* Ru$_5$V (Cmmm): r2SCAN (remark: without LO-TO splitting) highest-frequency Γ mode without LO–TO splitting 242 cm⁻¹
* AlGa$_2$NP$_2$ (Imm2), external pressure of 4 GPa: r2SCAN lowest zone-centre optic mode frequency (negative when imaginary) 99.15 cm⁻¹, directionally averaged lattice thermal conductivity κ$_L$ at 300 K 38.75 W m-1 K-1, isotopically pure lattice thermal conductivity κ$_{pure}$ at 300 K, averaged over x, y and z 39.88 W m-1 K-1
* Ga$_2$Au$_2$Ba (I4/mmm), [001] axis strained uniaxially by +0.75%: PBEsol average volume per atom 22.5 A^3/atom
* GaLu$_3$C$_2$F$_4$ (Cm): PBEsol (remark: doubtful: two programs disagree under PBEsol) average volume per atom 15.0 A^3/atom
* Na2CdSiSe2Te2 (C2), on the lattice of Ag2CdSiSe2Te2: PBEsol (remark: without LO-TO splitting) highest-frequency Γ mode without LO–TO splitting 435 cm⁻¹
* BiIn$_2$SbS$_2$ (Cm), [010] axis strained uniaxially by -3%: r²SCAN+D3(BJ) lattice parameter along the a axis 12.27 Å, unit-cell parameter b 3.916 Å, c 7.923 Å, theoretical density 5.867 g/cm3, average nearest-neighbour interatomic distance 2.634 Å, distance from indium to the closest atom in its first coordination shell 2.542 Å
* AgVZr (P4/nmm): SCAN (remark: doubtful: it includes the strain energy of another functional's geometry) ΔE$_f$ -0.02 eV atom⁻¹
* ordered Sn$_{1.5}$Si$_{1.5}$Pb (Amm2), external pressure of 3 GPa: r²SCAN+rVV10+SOC density of states N(E) averaged over approximately E$_F$ ± 0.2 eV 0.091 states/eV per atom
* Pt$_2$TiS$_6$ (C2/m): r²SCAN+D3(BJ) calculated minimum direct band gap 0.723 eV
* ordered Cs$_{0.5}$Rb$_{1.5}$Se (P$\bar{4}$m2): PBEsol ΔE$_f$ -1.06 eV atom⁻¹
* Ag$_2$GeTe$_2$S (Cmc2$_1$), external pressure of 3 GPa: PET-OMat-S+D3(BJ) (machine-learned potential) (remark: without LO-TO splitting) highest-frequency Γ mode without LO–TO splitting 341 cm⁻¹
* HZnOF (Pnma): HSE06 lowest zone-centre optic mode frequency (negative when imaginary) 67.52 cm⁻¹
* Bi$_4$SnS$_7$ (P$\bar{3}$m1), uniaxial [11$\bar{2}$0] strain of +2.4%, laterally clamped: LDA (VWN) calculated minimum direct band gap 0.566 eV
* TlPd5As (P4/mmm): PBEsol density of states N(E) averaged over approximately E$_F$ ± 0.2 eV 0.151 states/eV per atom
* FeSi (Pm-3m), at 6 GPa: MS2 density of states N(E) averaged over approximately E$_F$ ± 0.2 eV 0.067 states/eV per atom
* Rh$_2$RuHfB (P4/mmm): OFR2 density of states N(E) averaged over approximately E$_F$ ± 0.2 eV 0.572 states/eV per atom